First-principles data

Q: What does r2SCAN give for CrMnB (space group Fddd)?
A: The rigidity modulus is 188 GPa, the Young's modulus is 435 GPa, the Poisson ratio is 0.16, the D_calc is 6.98 g/cm³, the bulk modulus −V(∂P/∂V) is 212 GPa and the universal anisotropic index is 0.02.